Computed values

1. solid V(S2CNEt2)2O, 4 formula units per primitive cell of the P21/c molecular crystal: rev-vdW-DF2 average V–O bond length 1.611 Å, average V–S bond length 2.405 Å, closest approach of hydrogen atoms in different molecules 2.03 Å, shortest intermolecular sulfur–hydrogen contact distance 2.77 Å, shortest intermolecular oxygen–hydrogen contact distance 2.43 Å, shortest intermolecular vanadium–carbon contact distance 4.11 Å
2. a-InGaZnO (In:Ga:Zn = 10:1:1), O atom (bonded to 4 In; 2.90 Å from the defect) at interstitial H (charge -1; as a hydroxyl; nearest metals In at 2.6 Å, In at 2.6 Å, In at 2.7 Å, In at 2.8 Å and In at 3.1 Å): DFT-r2SCAN (remark: such values missed their lab check; a learned potential made the glass; it may ionize in a larger cell; metals trap two of the electrons, and in HSE06 such forms are almost never as stable as charge +1) electric quadrupole coupling constant C_Q of the O-17 nucleus 2.60 MHz, asymmetry parameter η of the electric field gradient tensor 0.60